Simulation summary

| formula | system | theory | remark | ⁷¹Ga quadrupolar coupling constant C_Q [MHz] | electric field gradient asymmetry parameter |
|---|---|---|---|---|---|
| low-density amorphous InGaZnO4 (5.53 g/cm³) | Ga atom (bonded to 4 O; 2.92 Å from the defect) at interstitial H (charge +1; as a hydroxyl; nearest metals Zn at 2.4 Å, In at 2.6 Å, In at 2.7 Å, Ga at 2.9 Å and In at 3.4 Å) | r²SCAN | such values missed their lab check; a learned potential made the glass; includes a lasting rearrangement of the glass | -12.3 | 0.81 |